With r²SCAN+rVV10, we obtain for Rb3AcBi2Se6 [C2/m] an energy offset between the first and second valence bands of 0.00 eV.
With r²SCAN+rVV10, we obtain for SnCl4·2H2O [Pbcn] an energy offset between the first and second valence bands of 0.00 eV.
With r²SCAN, we obtain for YScCF2 [P3m1] an energy offset between the first and second valence bands of 0.00 eV.
With r²SCAN, we obtain for ordered Cs0.75Na0.25Pb [Cmcm] an energy offset between the first and second valence bands of 0.00 eV.
Calculations on Zn3BeTe4 [P-43m] with r²SCAN+rVV10 yield an energy offset between the first and second valence bands of 0.00 eV.
Calculations on Rb2(HF)(BF4)F [Cm] with r²SCAN yield an energy offset between the first and second valence bands of 0.00 eV.
Calculations on C9H17NO2 [P-1] with r²SCAN+rVV10 yield an energy offset between the first and second valence bands of 0.00 eV.
Calculations on BaLaGaO4 [P21/m] with r²SCAN yield an energy offset between the first and second valence bands of 0.19 eV.
With r²SCAN+rVV10, we obtain for C7H10NO6P [P-1] an energy offset between the first and second valence bands of 0.01 eV.
With r²SCAN+rVV10, we obtain for C12H16NiO2S8 [P-1] an energy offset between the first and second valence bands of 0.09 eV.
With r²SCAN+rVV10, we obtain for Cs3Au3Bi2 [R-3m] an energy offset between the first and second valence bands of 0.13 eV.
Calculations on Na4O(CO3) [P1] with r²SCAN yield an energy offset between the first and second valence bands of 0.41 eV.
Calculations on C4H2ClF6N3O [P-1] with r²SCAN+rVV10 yield an energy offset between the first and second valence bands of 0.01 eV.
With r²SCAN, we obtain for TlAgCaF6 [P42nm] an energy offset between the first and second valence bands of 0.00 eV.
With r²SCAN+rVV10, we obtain for C22H32N2O5 [P1] an energy offset between the first and second valence bands of 0.04 eV.
With r²SCAN+rVV10, we obtain for Sr6Te5Se [C2/m] an energy offset between the first and second valence bands of 0.00 eV.